Simulation summary

1. tetragonal Ba2MnTaO6 (I4/mmm, no. 139): r2SCAN+U minimum Mn–O interatomic distance 1.95 Å, minimum Ta–O interatomic distance 1.97 Å, minimum Ba–O interatomic distance 2.80 Å
2. tetragonal LiNdTiO4 (P4/nmm, no. 129): r²SCAN minimum Ti–O interatomic distance 1.78 Å, minimum Li–O interatomic distance 2.00 Å, minimum Nd–O interatomic distance 2.34 Å
3. Ag2NiF5 (Pbam): r2SCAN+U minimum Ni–F interatomic distance 2.01 Å, minimum Ag–F interatomic distance 2.28 Å
4. cubic HfGeF6 (Fm-3m, no. 225): r²SCAN minimum Hf–F interatomic distance 2.00 Å, minimum Ge–F interatomic distance 2.24 Å